DFT results

With r²SCAN, we obtain for tetragonal Ag4In (I4/m, No. 87) a heat of formation of -0.04 eV/atom. With Buckingham (force field), we obtain for anatase titanium dioxide (+1.6% (001) biaxial strain, out-of-plane dimension fixed) a strain energy of 8.976 meV atom⁻¹ and an average in-plane stress (σxx + σyy)/2 (tensile > 0) of 7.539 GPa. With HSE06, we obtain for LaAuOS (Cmme) (remark: doubtful) a me* of 0.34 m_e. Calculations on tetragonal Y2PdAg (P4/mmm, No. 123) ((110) biaxial strain, ε = +1%) with optB88-vdW (remark: doubtful) yield a mean Fermi speed of 4.579 10⁵ m/s. With PBEsol, we obtain for Ba2Ru4Ge2AsP (Amm2) a heat of formation of -0.65 eV/atom. Calculations on rhombohedral CuGeBiTe (R3m, No. 160) with LDA yield an elastic constant C13 of 32.99 GPa, an elastic constant C33 of 97.80 GPa, an elastic constant C44 of 17.54 GPa, a Hill-averaged Poisson ratio of 0.337, a polycrystalline P-wave velocity of 3.430 km/s and a transverse wave speed cT in a polycrystalline solid of 1.701 km/s. Calculations on monoclinic Zr2Co2NiPd (C2/m, No. 12) with LDA yield a calculated energy gap of 0.00 eV. With GW (G0W0 from HSE06), we obtain for chalcopyrite copper indium sulfide (I-42d, No. 122) a calculated direct gap Eg,dir of 1.042 eV. When CuInS2 (I-42d) is measured, the band gap is 1.5 eV (chalcopyrite). Calculations on Rb2AgAuTe2 (P-6m2) with r²SCAN yield a cell volume per atom of 34.2 A^3/atom. With r²SCAN, we obtain for rhombohedral ordered Cd0.5Mg0.5S0.75Te0.25 (R3m, No. 160) a lowest zone-center optical phonon frequency (negative if imaginary) of 26.24 1/cm, a directionally averaged lattice thermal conductivity κL at room temperature of 4.691 W/mK, a κph(300 K) perpendicular to the c axis of 6.115 W/mK and a lattice thermal conductivity (κxx + κyy + κzz)/3 at room temperature with one isotope per element of 4.835 W/mK. With PBEsol, we obtain for CdIn2S4 (I-42m) (on the lattice of CdIn2Se4) (remark: doubtful) a static relative permittivity of 10.0. In experiments on unstrained CdIn2S4 (Fd-3m), the static permittivity is 17. Calculations on tetragonal HfPd6Cd (P4/mmm, No. 123) with HSE06 yield a lowest zone-center optical phonon frequency (negative if imaginary) of 86.08 1/cm. Calculations on LuSeF (P4/nmm) with SCAN0 yield a calculated direct gap Eg,dir of 2.934 eV. Calculations on Ta2NbAsP2 (Amm2) (-3% uniaxial strain along [001]) with r²SCAN yield a lowest zone-center optical phonon frequency (negative if imaginary) of 138.9 1/cm. With HISS+SOC, we obtain for InTaSe4 (P2/c) (remark: doubtful) a calculated direct gap Eg,dir of 0.583 eV. Calculations on tetragonal TiSi3C4 (P-4m2, No. 115) with SevenNet-0 (machine-learned potential) yield an elastic constant C44 of 97.13 GPa, a Hill-averaged Poisson ratio of 0.319, a polycrystalline P-wave velocity of 9.602 km/s, a transverse wave speed cT in a polycrystalline solid of 4.947 km/s and a Debye temperature derived from elastic moduli of 740.3 K.